DFT results

compound & space group & case & theory & remark & formation enthalpy [eV per atom] & expt. \\
\hline
Hf8Co4SnSb3 & Cm & - & DFT-PBEsol & - & -0.5 & - \\
SrMn3O4 & Cmmm & - & r²SCAN+rVV10 & - & -2.1 & - \\
SnCd$_5$S$_3$TeSe$_2$ & No. 8 & - & WC & doubtful: it includes the strain energy of another functional's geometry & -0.5 & - \\
TlSrF$_3$ & No. 221 & - & MS1 & - & -2.9 & - \\
C$_4$H$_{11}$NO$_2$Te & No. 31 & - & r²SCAN+D3(BJ) & doubtful: it relaxed to a cell whose proportions differ from the given one's by over 8% & -0.2 & - \\
CsMg$_2$Zn$_2$As$_3$ & No. 47 & - & DFT-PBEsol & - & -0.5 & - \\
Pb7S2Se2Te3 & R-3m & - & mBEEF & doubtful: it includes the strain energy of another functional's geometry & -0.5 & - \\
W$_2$CoIrSi$_2$ & No. 166 & - & r²SCAN+rVV10 & - & 0.2 & - \\
TiSnSSe$_3$ & No. 8 & - & HSE06+D3(BJ) & doubtful: it includes the strain energy of another functional's geometry & -0.8 & - \\
GaNbO4 & P1 & P1 order with 59% unlike pairs & DFT-PBEsol & doubtful: it relaxed to a cell whose proportions differ from the given one's by over 8% & -2.4 & - \\
RuCo$_3$NiAg$_3$ & No. 1 & P1 ordering, 53% unlike pairs & DFT (r2SCAN) & doubtful & 0.3 & - \\
Sr$_3$Sc$_2$O$_7$ & No. 139 & - & MACE-MPA-0 (machine-learned potential) & - & -2.9 & - \\
FeCo$_2$Ir$_2$ZnGa$_2$ & No. 42 & - & MACE-MPA-0 (machine-learned potential) & - & -0.2 & - \\
ordered Ga$_{0.75}$Al$_{0.25}$P$_{0.75}$As$_{0.25}$ & No. 25 & - & LAK & - & -0.6 & - \\
Cu2In5GaP4S4 & I-42m & - & DFT-PBEsol & - & -0.4 & - \\
MoFe$_3$ & No. 59 & - & SevenNet-0 (machine-learned potential) & - & 0.0 & - \\
SnZnS2 & P-3m1 & - & DFT (r2SCAN) & - & -0.4 & - \\
ordered Mg$_{0.25}$Cd$_{0.25}$Zn$_{0.25}$Hg$_{0.25}$S & No. 82 & - & DFT (LDA) & doubtful: it includes the strain energy of another functional's geometry & -0.9 & - \\
tetragonal BaWO$_4$ & - & - & DFT (r2SCAN) & - & -2.9 & formation enthalpy = -407.7 kcal/mol (298 K) \\
Ni$_3$Cu$_3$Ga$_2$ & No. 47 & - & SOGGA11 & - & -0.2 & - \\
AlAg$_3$ & No. 221 & - & DFT-PBEsol & - & -0.1 & - \\
CdPtSn & No. 216 & - & DFT (r2SCAN) & - & -0.4 & - \\
TlAs$_2$ & No. 191 & - & DFT (LDA) & - & 0.3 & - \\
Ta$_3$Hf$_4$ & No. 139 & - & hybrid DFT (HSE06) & - & 0.2 & - \\